Crystal	System	Functional	Remark	Classical hole capture barrier at charge 0 from the configuration coordinate diagram [eV]	Activation barrier for capture of a hole at charge 0, Marcus model [eV]
monoclinic hafnia	titanium-on-hafnium substitution neighboring an interstitial hydrogen atom, M_tot = 0 μ_B at q = +1, M_tot = 1 μ_B at q = 0, metastable state at q = +1	HISS	the host also self-traps holes; such barriers missed their lab check, and real ones can be far lower	1.42	1.17